DFT results

Gd2W2O9 (P21/c) by DFT (r2SCAN) → nearest neighbours (W–O) 1.79 Å, nearest neighbours (Gd–O) 2.30 Å
Mg2 Se4 Sn1 (No. 62) by r2SCAN+rVV10 → nearest neighbours (Sn–Se) 2.50 Å, nearest neighbours (Mg–Se) 2.67 Å